First-principles data

formula	system	functional	remark	result
CH$_{3}$/Si(111) at 1 ML coverage (one CH$_{3}$ on every topmost Si)	etch step (*Si)3Si(CH3) + HF(g) + HF(g) → (*Si)3SiF + CH4(g) + HF(g) (HF replacing CH3, with a second HF as the proton's relay), 1.15 nm² cell	r2SCAN+rVV10	-	change in the cell's outward dipole (at the transition state, from the surface before the step) -0.51 e Å; Hirshfeld charge of the reacting Si atom (at the transition state) 0.14 e; Hirshfeld charge of the reacting C atom (at the transition state) -0.16 e; change in the cell's outward dipole (after the step, with any gaseous product gone, from the surface before the step) -0.13 e Å
a-Si$_{3}$N$_{4}$ (NH$_{2}$ areal density = 4.3 nm⁻², NH areal density = 4.3 nm⁻²)	etch step (*N)2(*NH)Si(NH2) + HF(g) → (*N)(*NH)SiF(NH2) + *NH (HF breaking the Si-N back bond (to *N)), at the Si that starts bonded to N at 1.71, N at 1.71, N at 1.81 and N at 1.85 Å, whose 1.85 Å bond breaks, 1.16 nm² cell	r2SCAN+rVV10	its edge-sharing tetrahedra may be unusually reactive; one patch of a glass that a learned potential made; one site of one small amorphous model; the surface is metastable, as it has a lower form	change in the cell's outward dipole (with the products adsorbed, from the surface before the step) -0.07 e Å
Si0.5Ge0.5(100)-(2×1), with one Cl on each dimer atom	etch step (*Si)2SiCl2 + Cl2(g) → (*Si)SiCl3 + *SiCl (Cl2 breaking the Si-Si back bond; once the site has reacted with 1 Cl2), at the Si that starts bonded to Cl at 2.04, Cl at 2.06, Si at 2.33 and Si at 2.33 Å, whose 2.33 Å bond breaks, 1.22 nm² cell	r2SCAN+rVV10	includes the strain of a crowded layer; one random arrangement of the alloy	change in the cell's outward dipole (at the transition state, from the surface before the step) -0.04 e Å; change in the cell's outward dipole (with the products adsorbed, from the surface before the step) -0.02 e Å
Ge(110) with a single hydrogen atom chemisorbed on each first-layer germanium atom	etch step (*Ge)(*GeH)2Ge• + CHF3(g) → (*Ge)(*GeH)2GeF + CHF2(g) (the dangling bond taking F from CHF3), 1.36 nm² cell	r2SCAN+rVV10	-	change in the cell's outward dipole (at the transition state, from the surface before the step) 0.04 e Å; Hirshfeld charge of the reacting Ge atom (at the transition state) 0.11 e; Hirshfeld charge of the reacting C atom (at the transition state) 0.21 e; Hirshfeld charge of the reacting F atom (at the transition state) -0.20 e; change in the cell's outward dipole (after the step, with any gaseous product gone, from the surface before the step) -0.14 e Å
hydroxylated monoclinic HfO$_{2}$($\bar{1}$11) surface bearing 2.3 terminal OH and 2.3 bridging OH per nm²	reaction O-HfCl3* + O → O-HfOCl2* + Cl (ligand's substitution by a radical; following O-H* + HfCl4 → O-HfCl3* + HCl; the grafted Hf is bonded to two O and one OH of the surface), 1.31 nm² cell	r2SCAN+rVV10	-	change in the cell's outward dipole (after the step, with any gaseous product gone, from the surface before the step) 0.03 e Å